Compound	Space group	Functional	Remark	top zone-centre optical mode [cm^-1]
tetragonal Ti₂PtRhCu₂Al₂	P4̄m2, tetragonal	GGA-PBEsol	without LO-TO splitting	333